Computed values

Within r2SCAN+rVV10, YPS4 (space group P-1, #2) is found to have a √⟨u²⟩ per Cartesian component for Y at 0 K of 0.045 Å, a √⟨u²⟩ per Cartesian component for P at 0 K of 0.049 Å and a √⟨u²⟩ per Cartesian component for S at 0 K of 0.056 Å.
Within DFT-r2SCAN, orthorhombic MgAlB14 is found to have a √⟨u²⟩ per Cartesian component for Mg at 0 K of 0.067 Å, a √⟨u²⟩ per Cartesian component for Al at 0 K of 0.048 Å and a √⟨u²⟩ per Cartesian component for B at 0 K of 0.051 Å.
Zr2InC MAX phase was studied in DFT-r2SCAN, where its √⟨u²⟩ per Cartesian component for Zr at 0 K equals 0.032 Å, its √⟨u²⟩ per Cartesian component for In at 0 K equals 0.040 Å and its √⟨u²⟩ per Cartesian component for C at 0 K equals 0.053 Å.
Within r2SCAN+rVV10, the cesium bismuth copper sulfide CsBi2CuS4 (space group Cmc21, #36) is found to have a √⟨u²⟩ per Cartesian component for Cs at 0 K of 0.046 Å, a √⟨u²⟩ per Cartesian component for Bi at 0 K of 0.038 Å, a √⟨u²⟩ per Cartesian component for Cu at 0 K of 0.056 Å and a √⟨u²⟩ per Cartesian component for S at 0 K of 0.058 Å.
NaGeO(AsO4) (space group C2/c, #15) was studied in DFT-r2SCAN, where its √⟨u²⟩ per Cartesian component for Na at 0 K equals 0.064 Å, its √⟨u²⟩ per Cartesian component for Ge at 0 K equals 0.034 Å, its √⟨u²⟩ per Cartesian component for As at 0 K equals 0.033 Å and its √⟨u²⟩ per Cartesian component for O at 0 K equals 0.055 Å.
Within DFT-r2SCAN, the magnesium beryllium sulfide MgBeS2 (space group I-42d, #122) is found to have a √⟨u²⟩ per Cartesian component for Mg at 0 K of 0.058 Å, a √⟨u²⟩ per Cartesian component for Be at 0 K of 0.069 Å and a √⟨u²⟩ per Cartesian component for S at 0 K of 0.050 Å.
the gadolinium copper oxide GdCuO3 (space group Pnma, #62) was studied in DFT-r2SCAN, where its √⟨u²⟩ per Cartesian component for Gd at 0 K equals 0.031 Å, its √⟨u²⟩ per Cartesian component for Cu at 0 K equals 0.037 Å and its √⟨u²⟩ per Cartesian component for O at 0 K equals 0.055 Å.
Within DFT-r2SCAN, the calcium indium tin oxide CaIn2SnO6 (space group R3, #146) is found to have a √⟨u²⟩ per Cartesian component for Ca at 0 K of 0.045 Å, a √⟨u²⟩ per Cartesian component for In at 0 K of 0.033 Å, a √⟨u²⟩ per Cartesian component for Sn at 0 K of 0.030 Å and a √⟨u²⟩ per Cartesian component for O at 0 K of 0.054 Å.
the vanadium aluminum carbide V3AlC (space group Cmcm, #63) was studied in DFT-r2SCAN, where its √⟨u²⟩ per Cartesian component for V at 0 K equals 0.039 Å, its √⟨u²⟩ per Cartesian component for Al at 0 K equals 0.047 Å and its √⟨u²⟩ per Cartesian component for C at 0 K equals 0.051 Å.
Within DFT-r2SCAN, Be2PN3 (space group Cmc21, #36) is found to have a √⟨u²⟩ per Cartesian component for Be at 0 K of 0.057 Å, a √⟨u²⟩ per Cartesian component for P at 0 K of 0.035 Å and a √⟨u²⟩ per Cartesian component for N at 0 K of 0.046 Å.
Within DFT-r2SCAN, double perovskite NaNd2IrO6 is found to have a √⟨u²⟩ per Cartesian component for Na at 0 K of 0.055 Å, a √⟨u²⟩ per Cartesian component for Nd at 0 K of 0.034 Å, a √⟨u²⟩ per Cartesian component for Ir at 0 K of 0.026 Å and a √⟨u²⟩ per Cartesian component for O at 0 K of 0.057 Å.
Within DFT-r2SCAN, the terbium cobalt boride TbCo2B2 (space group I4/mmm, #139) is found to have a √⟨u²⟩ per Cartesian component for Tb at 0 K of 0.032 Å, a √⟨u²⟩ per Cartesian component for Co at 0 K of 0.035 Å and a √⟨u²⟩ per Cartesian component for B at 0 K of 0.058 Å.